Calculated properties

DFT (PBEsol) run on PtGe2 (Pnnm), neutral Pt-on-Ge antisite, 24-atom cell, Pt-rich finished: formation enthalpy = 0.50 eV
vdW-DF-C09 run on Pd (palladium), neutral interstitial nitrogen (N_i), supercell size: 27 atoms, reference: pure elements (remark: doubtful: it includes the strain energy of another functional's geometry) finished: formation enthalpy = 0.53 eV
DFT (r2SCAN) run on ordered Al0.75In0.25N (P-43m), neutral nitrogen vacancy (VN), supercell size: 32 atoms, reference: pure elements finished: formation enthalpy = 4.79 eV
PBE+D4 run on β-InSe (P63/mmc), neutral O interstitial, under -4.5% of biaxial strain in the (0001) plane, 32-atom cell, In-rich (remark: doubtful: it includes the strain energy of another functional's geometry) finished: formation enthalpy = -0.27 eV
DFT (PBEsol) run on PbSnSSe (Pmm2), neutral Pb-on-Sn antisite, 32-atom cell, from the pure elements finished: formation enthalpy = -0.22 eV
DFT (PBEsol) run on AlGaIn2O6 (P-6m2), neutral oxygen vacancy (VO) (next to 1 Al), supercell size: 30 atoms, reference: pure elements (remark: doubtful: it includes the strain energy of another functional's geometry) finished: formation enthalpy = 4.62 eV
DFT (PBE) run on zinc-blende AlAs (F-43m), neutral Al vacancy, 32-atom cell, As-rich finished: formation enthalpy = 3.10 eV
MACE-MPA-0 (machine-learned potential) run on Li2FeCl4 (dilithium iron tetrachloride) (Cmmm), neutral chlorine antisite on the lithium site (ClLi), supercell size: 28 atoms, reference: pure elements finished: formation enthalpy = 3.71 eV